Calculated properties

Task: estimate the DFT (r2SCAN) result for In6 Pd6 Sr1 (space group Immm, orthorhombic).
Answer: real part of the dielectric function at 633 nm -6.9 and imaginary relative permittivity (2nk) at 633 nm 17

Q: What does DFT (r2SCAN) give for Ba3 Ca2 Sr4 (space group C2/m, monoclinic)?
A: The volume is 56.6 Å³ per atom.

Task: estimate the r²SCAN+rVV10 result for Cl6 In3 K1 Na2 (space group C2/m, monoclinic).
Answer: VB1–VB2 splitting 0.03 eV

Task: estimate the DFT (r2SCAN) result for Rb2AgGaF6 (space group Fm-3m).
Answer: calculated bandgap energy 3.05 eV

Task: estimate the DFT (r2SCAN) result for SrCaZn2In2 (space group P-3m1).
Answer: imaginary dielectric function ε_2 (interband only) at 0.5 eV 9.1, imaginary dielectric function ε_2 (interband only) at 0.75 eV 25, imaginary dielectric function ε_2 (interband only) at 1 eV 23, imaginary dielectric function ε_2 (interband only) at 1.25 eV 33, imaginary dielectric function ε_2 (interband only) at 1.5 eV 32 and imaginary dielectric function ε_2 (interband only) at 2 eV 20

Task: estimate the r²SCAN+rVV10 result for Br4 Cs1 Tl1 Zn1 (space group P2₁/m, monoclinic).
Answer: b-axis electron effective mass 0.52 m₀, electron effective mass at 4° from the a axis 0.54 m₀ and m_e* at 4° from the ab-plane normal 2.6 m₀

Task: estimate the DFT (r2SCAN) result for Ca2 La2 Mg3 (space group Cmmm, orthorhombic).
Answer: ⟨V_Bader⟩(Ca) 29.8 Å3, ⟨V_Bader⟩(La) 32.9 Å3 and ⟨V_Bader⟩(Mg) 37.8 Å3

Q: What does hybrid DFT (HSE06) give for Ba1 O6 Pu2 (space group P3̄1m, trigonal)?
A: The calculated bandgap energy is 2.38 eV.

Q: What does DFT (r2SCAN) give for C1 Ga1 Hf3 N1 (space group P3̄m1, trigonal)?
A: The calculated bandgap energy is 0.00 eV.

Task: estimate the r²SCAN+rVV10 result for Na1 Sb1 Sn3 Te5 (space group R3m, rhombohedral).
Answer: calculated E_g (direct) 0.19 eV and calculated band gap including spin-orbit coupling 0.00 eV

Q: What does DFT (r2SCAN) give for Cu1 H1 P1 Y1 (space group P4/nmm, tetragonal)?
A: The real part of the dielectric function at 633 nm is 9.0 and the imaginary relative permittivity (2nk) at 633 nm is 17.

Q: What does hybrid DFT (HSE06) give for Cu1 S3 Sr1 Y1 (space group P2₁/m, monoclinic)?
A: The calculated bandgap energy is 1.70 eV.

Task: estimate the r²SCAN+rVV10 result for Al1 Ga1 Se2 Te2 Zn1 (space group P1, triclinic).
Answer: VB1–VB2 splitting 0.15 eV

Q: What does DFT (r2SCAN) give for Co1 Nb1 Pt1 V1 (space group Pmmm, orthorhombic)?
A: The optical absorption per unit volume of a small spherical particle in water between 400 and 700 nm is 10 μm²/μm³ and the optical absorption per unit volume of a small spherical particle in water between 700 and 1350 nm is 3.5 μm²/μm³.

Task: estimate the DFT (r2SCAN) result for Ta1 Ti1 Zn4 (space group F4̄3m, cubic).
Answer: ⟨V_Bader⟩(Ti) 11.7 Å3, ⟨V_Bader⟩(Ta) 18.8 Å3 and ⟨V_Bader⟩(Zn) 14.3 Å3

Task: estimate the DFT (r2SCAN) result for Y3CoPd (space group P21/m).
Answer: elastic modulus c44 27.4 GPa, elastic modulus c55 24.2 GPa, elastic modulus c66 27.3 GPa, elastic modulus c15 3.0 GPa, elastic modulus c25 -3.4 GPa and elastic modulus c35 0.2 GPa